Computed values

triclinic C20H14N4O4 (P-1) by r²SCAN+rVV10 -> E_form -0.01 eV atom⁻¹
(ClO2)RhF5 (P21/c) by r²SCAN+rVV10 -> E_form -1.09 eV atom⁻¹
trigonal K1 O3 Rb1 Te1 (P-3) by r2SCAN -> E_form -1.63 eV atom⁻¹
orthorhombic Ir1 Rh2 Y5 (Pbam) by r2SCAN -> E_form -0.72 eV atom⁻¹
Pu3O5N (C2/c) by r²SCAN+U -> E_form -3.09 eV atom⁻¹
monoclinic B2 Ni1 Pt3 (C2/m) by r2SCAN -> E_form -0.28 eV atom⁻¹
half-Heusler TiCoSb (F-43m) by r2SCAN -> E_form -0.66 eV atom⁻¹
monoclinic O14 Sr5 W3 (Cc) by r2SCAN -> E_form -2.88 eV atom⁻¹
orthorhombic As1 Pd1 Tm1 (Pnma) by r2SCAN -> E_form -1.31 eV atom⁻¹
orthorhombic Au2 Ba2 Sn3 (Cmcm) by r2SCAN -> E_form -0.63 eV atom⁻¹
monoclinic Ag1 Br5 K1 Mn1 (C2/c) by r²SCAN+U+rVV10 -> E_form -1.04 eV atom⁻¹
orthorhombic Cu1 V1 Zn1 (Cmme) by r2SCAN -> E_form -0.02 eV atom⁻¹
triclinic P1 Rh1 S4 (P-1) by r²SCAN+rVV10 -> E_form -0.37 eV atom⁻¹
triclinic H2 Li2 Mn1 O10 P2 V1 (P-1) by r²SCAN+U -> E_form -2.31 eV atom⁻¹
monoclinic Al9 Mg2 Pd3 (C2/c) by r2SCAN -> E_form -0.45 eV atom⁻¹
NiPtIn4 (P4/mmm) by r2SCAN -> E_form -0.39 eV atom⁻¹